DFT results

Formula; System; Method; Remark; Result
chlorine adatom on a free-standing MoS₂ monolayer; 0.72 adsorbates per nm²; r2SCAN+rVV10; -; "E_def(surface) 0.02 eV; interaction energy of the strained adsorbate and surface in the distortion/interaction analysis -0.87 eV; adsorption energy contribution from nonlocal vdW correlation -0.12 eV; ΔZPVE upon adsorption 0.01 eV; ω_max of the adsorbate (harmonic) 147 cm⁻¹"
reaction CH₂C(O)CHC* + O* → CHC(O)CHC* + OH* on the Mo(110) surface; -; rev-vdW-DF2; not checked against measurements; reaction energy for separately adsorbed reactants and products 1.13 eV
amorphous InGaZnO4 (cooled at 270 K/ps); "In atom (bonded to 6 O; 3.91 Å from the defect) at an O vacancy holding one H (charge -1; as H on metal; the missing O was bonded to 2 In, 1 Ga and 1 Zn; nearest metals Ga at 1.8 Å, Zn at 1.9 Å, In at 2.3 Å, In at 3.5 Å and In at 3.6 Å)"; LAK on r2SCAN geometries; "such values missed their lab check, which had only other elements; a learned potential made the glass; metals trap two of the electrons, and in HSE06 such forms are almost never as stable as charge +1; includes a lasting rearrangement of the glass"; quadrupole coupling constant C_Q of ¹¹⁵In -130 MHz
am-In₂O₃; O atom (bonded to 4 In at 2.09 to 2.31 Å) (the higher in coupling of 2 such), melt-quench model no. 3, without defects; DFT-r2SCAN; "such values missed their lab check; a learned potential made the glass"; "¹⁷O quadrupolar coupling constant C_Q 2.97 MHz; η_Q 0.76"